Computed values

WNi8 in No. 139, +2.4% strain along the [100] axis, no transverse cell relaxation by optB88-vdW -> calculated band gap Eg 0.0 eV